Computed values

- La<sub>4</sub>GeAsTe<sub>2</sub> (P2/m, monoclinic): DFT-r2SCAN net magnetic moment μ 0.00 Bohr magnetons per atom
- Pt<sub>2</sub>Ge<sub>3</sub> (Pnma, orthorhombic), (310) facet: DFT-r2SCAN work function Φ 4.73 eV
- LuSnSbO6 (P21/c): DFT-HSE06 calculated energy band gap 3.29 eV
- CuAu-I ordered In<sub>0.5</sub>Ga<sub>0.5</sub>As: r2SCAN+rVV10 lattice contribution to the thermal conductivity at 300 K, maximized over direction (Boltzmann equation, r2SCAN functional) 21.80 W m⁻¹ K⁻¹
- LiBaB<sub>3</sub>S<sub>6</sub> (Cc, monoclinic): Boltzmann equation in r2SCAN+rVV10 wave-like tunneling fraction of the lattice thermal conductivity at 300 K from the Boltzmann transport equation with r2SCAN 30.00 %, κ<sub>L</sub>,max/κ<sub>L</sub>,min at 300 K (r2SCAN, BTE) 1.90, r2SCAN BTE phonon thermal conductivity κ<sub>ph</sub> in the direction of poorest heat conduction at 300 K 0.41 W m⁻¹ K⁻¹, average frequency-normalised phonon linewidth at 300 K (Boltzmann transport, r2SCAN) 7.10 %, direction-averaged lattice thermal conductivity κ<sub>L</sub> at 300 K from dispersion-corrected r2SCAN 1 W m⁻¹ K⁻¹
- Zr<sub>5</sub>N<sub>6</sub> (C2/m, monoclinic): DFT-PBEsol resistivity ρ at 300 K 32.9 μΩ cm
- Ta<sub>4</sub>GaC<sub>2</sub> (Cmcm, orthorhombic): DFT-r2SCAN G 113 GPa, E 294 GPa
- BiAsS<sub>3</sub> (P2<sub>1</sub>/c, monoclinic): a photodiode's simulation (drift-diffusion, with HSE06's gap and carriers and r2SCAN's spectrum) (remark: for evenly absorbed light, since the calculation absorbs none) photodetector bandwidth 1.65 GHz, photodiode saturation current density 847.1 A/cm²